r2SCAN meta-GGA run on RbCeHgO₃ in P6̄2m finished: calculated band gap = 0.00 eV
r2SCAN meta-GGA run on ZnHfMoO₆ in P312 finished: magnetic moment = 0.00 μB per atom
r²SCAN+rVV10 run on NaInSe2 in R-3m finished: ρ = 5.19 g/cm^3, formation energy ΔEcp relative to the most competing phases = -63 meV/atom, energy of cohesion = 3.31 eV per atom
r²SCAN+rVV10 run on MgV2Se3 in P63/mmc finished: calculated band gap = 1.51 eV
r2SCAN meta-GGA run on Sc₃AlCrN₅ in P3m1 finished: volume per atom = 10.7 A^3/atom
r²SCAN+rVV10 run on LiCaSi₂ in Pnma finished: ρ = 2.14 g/cm^3, formation energy ΔEcp relative to the most competing phases = -10 meV/atom, energy of cohesion = 3.82 eV per atom, Fermi-level density of states = 0.25 per eV per atom
r²SCAN+rVV10 run on B₁₃As₃ in P1 finished: magnetic moment = 0.00 μB per atom
HSEsol run on LiH in F4̄3m finished: magnetic moment = 0.00 μB per atom
r²SCAN+rVV10 run on HgReCl₆ in R3 finished: formation energy from the elements = -0.90 eV per atom
diffusion Monte Carlo on cohesion (with LDA's fixed nodes) run on B3AsO6 in R3 finished: diffusion Monte Carlo cohesive energy = 6.02 eV per atom
r²SCAN+rVV10, harmonic run on Fe₈Ge₂Si₉ in P4/mmm finished: min ω_opt(Γ) (r2SCAN, < 0 if imaginary) = 29 cm-1, highest Γ-point phonon frequency without LO-TO splitting (r2SCAN) = 523 cm-1, r2SCAN frequency of the softest cell-doubling mode (imaginary shown as negative) = 11 cm-1, r2SCAN imaginary soft-mode frequency (most negative value, 0 if none) = 0 cm-1, maximum phonon energy ħω_max (r²SCAN) = 524 cm-1, average phonon frequency ⟨ω⟩ calculated with r2SCAN = 296 cm-1
r2SCAN meta-GGA run on LiInSe₂ in Pmc2₁ finished: magnetic moment = 0.00 μB per atom
r²SCAN+U run on CsFeO2 in Pnma, (011) surface finished: valence band maximum below the vacuum level = 3.25 eV
r²SCAN+rVV10 run on Mg2Sc2Se5 in P-3m1 finished: calculated band gap = 1.51 eV
r²SCAN+rVV10 run on ZnB4Sb3 in Cmcm finished: ρ = 6.00 g/cm^3, formation energy ΔEcp relative to the most competing phases = 280 meV/atom, energy of cohesion = 4.15 eV per atom, Fermi-level density of states = 0.30 per eV per atom
r2SCAN meta-GGA run on CoFe₃O₆ in R3 finished: formation energy from the elements = -1.56 eV per atom
r2SCAN meta-GGA run on NbGa3B2 in Pmm2 finished: magnetic moment = 0.00 μB per atom
r2SCAN meta-GGA run on ZrTaMn₄ in R3m finished: maximum local magnetic moment = 3.03 Bohr magnetons, volume magnetization μ0M = 0.58 T, absolute spin polarisation at the Fermi level = 21 %
r²SCAN+DMFT at 600 K, paramagnetic run on monoclinic NaNiO₂, double counting: following, bands: r2scan, kelvin: 600 finished: maximum persistent local magnetic moment along one axis in the paramagnetic state (DMFT) = 1.00 Bohr magnetons, largest unscreened (instantaneous) local moment along one axis within DMFT = 1.30 Bohr magnetons
G0W0@HSE06 with spin-orbit coupling run on WSi in P6̄m2 finished: energy margin of the class assignment at the G0W0 level = 0.20 eV
r2SCAN meta-GGA run on Ta₄V₁₂Cr₃MnB₁₆ in I4/m finished: shear modulus = 220.3 GPa, E = 513 GPa
r²SCAN+U run on Cu4FeTiO6 in P-1 finished: maximum local magnetic moment = 3.95 Bohr magnetons, volume magnetization μ0M = 0.00 T, E(lowest non-FM order) − E(FM) = -24 meV per magnetic atom
r2SCAN meta-GGA run on DyPtAu in Cmcm finished: formation energy from the elements = -1.09 eV per atom
r2SCAN meta-GGA run on Fe₃RhSi₄ in R3, (112̄3) face finished: surface energy per unit area = 1.94 J m-2